| crystal | space group | case | functional | remark | surface energy [J/m²] | expt. |
|---|---|---|---|---|---|---|
| L12 Pd3Sn (111) surface | - | 9.3 Å thin film | PBE | - | 1.13 | - |
| Mn (001) surface | P4132 | 4.4 Å thin film | CHGNet 0.3.0 (machine-learned potential) | - | 2.47 | - |
| TaTe4 | P4/mcc | (100) surface, 13.2 Å film | PET-OMat-S (machine-learned potential) | - | 0.03 | - |
| FeCoPtNi | P4mm | (110) surface, 3.7 Å film | EAM (force field) | - | 2.36 | - |
| 2H-AlP (10-10) surface | - | 16.8 Å thin film | PET-MAD-S 1.6 (machine-learned potential) | - | 0.90 | - |
| AgCu2Sn (001) surface | Cmcm | 11.0 Å thin film | r2SCAN | - | 0.88 | - |
| FeB4 (001) surface | Pnnm | 6.0 Å thin film | PBE | doubtful | 2.49 | - |
| Ba2PCl (11-20) surface | R-3m | 6.9 Å thin film | PBE | doubtful: it includes the strain energy of another functional's geometry | 0.70 | - |
| TiO | P-62m | (10-10) surface, 11.4 Å film | LDA | - | 2.39 | - |
| α-cristobalite SiO2 (001) surface | P41212 | 5.3 Å thin film | PBE | - | 1.89 | SiO2 (phase not stated): mean surface energy = 0.3 J/m² |
| TiSi3C4 (11-20) surface | P3m1 | 7.8 Å thin film | PBEsol | - | 2.46 | - |
| rock-salt PbSe (001) surface | - | 12.3 Å thin film | PBE | doubtful: it includes the strain energy of another functional's geometry | 0.16 | - |
| InSb (110) surface | - | 9.2 Å thin film | PBEsol | - | 0.44 | - |
| NiZnInSb (11-20) surface | P3m1 | 6.4 Å thin film | PBE | - | 0.77 | - |
| ScAu3 | P63/mmc | (0001) surface, 9.6 Å film | PBE | - | 1.03 | - |
| ScTaO4 (010) surface | P-1 | 10.2 Å thin film | MACE-MPA-0 (machine-learned potential) | - | 1.63 | - |
| Ta2NbGe6 (001) surface | C222 | 20.4 Å thin film | PBE | - | 1.74 | - |
| CuO | P42/mmc | (101) surface, 10.0 Å film | LDA | - | 0.91 | - |
| Mg4SiGe (11-20) surface | R-3m | 9.0 Å thin film | PBE | - | 0.76 | - |
| Hf2Ta3C5 (010) surface | Immm | 9.0 Å thin film | PET-MAD-S 1.6 (machine-learned potential) | - | 1.62 | - |
| Pd4Ni2Si3 | Amm2 | (010) surface, 15.9 Å film | PBEsol | - | 2.14 | - |
| full-Heusler MnNi2Sn (110) surface | - | 6.3 Å thin film | PBE | doubtful: it includes the strain energy of another functional's geometry | 1.11 | - |
| Al (001) surface | - | 4.0 Å thin film | MACE-MPA-0 (machine-learned potential) | - | 0.92 | Al (Fm-3m): mean surface energy = 0.98 J/m² (crystal-vapor) |
| ZrMoSi (110) surface | Fmmm | 6.6 Å thin film | PET-OMat-S (machine-learned potential) | - | 2.05 | - |
| InBi (100) surface | P4/nmm | 12.4 Å thin film | SevenNet-l3i5 (machine-learned potential) | - | 0.31 | - |
| D019 WCo3 (0001) surface | P63/mmc | 4.1 Å thin film | PBE | - | 2.60 | - |
| PtPdSi2 (001) surface | P21/m | 18.2 Å thin film | PBE | - | 1.54 | - |
| ScInN2 (010) surface | Pmmn | 4.5 Å thin film | PET-MAD-S 1.6 (machine-learned potential) | - | 1.08 | - |
| YRuBi (110) surface | F-43m | 7.1 Å thin film | MACE-MPA-0 (machine-learned potential) | - | 0.78 | - |
| MgZnSe2 (10-10) surface | P63mc | 7.2 Å thin film | PET-MAD-S 1.6 (machine-learned potential) | - | 0.49 | - |
| ScZn2Te3H (11-20) surface | P-6m2 | 5.8 Å thin film | SevenNet-l3i5 (machine-learned potential) | - | 0.07 | - |
| galena (PbS) | Fm-3m | (001) facet, 14.8 Å thin film | MACE-MPA-0 (machine-learned potential) | - | 0.20 | - |